Simulation summary

BaLaTe₂ (space group P6₃/mmc, hexagonal), neutral interstitial lanthanum, 32-atom simulation cell, with respect to the elemental phases; DFT (r2SCAN); E_f: 3.14 eV
V₁₀Si₆C (space group P-31m, trigonal), neutral vanadium vacancy defect (site 1 of 3), 34-atom simulation cell, with respect to the elemental phases; DFT (r2SCAN); E_f: 2.20 eV